{"compound": "Ag₃Rh₄Ti", "space_group": "P4/mmm", "method": "DFT-r2SCAN", "formation energy [eV per atom]": 0.0}